N on O's site next to interstitial Li in alpha-quartz SiO2 (P3221) (charge -1, spin 1/2, about C1 symmetry) was studied in PBEsol on HSE06 geometries (remark: this charge is never the stable one), where its total spin population on the Li atoms equals 0.01 electrons, its total spin population on the N atoms equals 0.00 electrons, its total spin population on the O atoms equals 0.48 electrons and its total spin population on the Si atoms equals 0.51 electrons.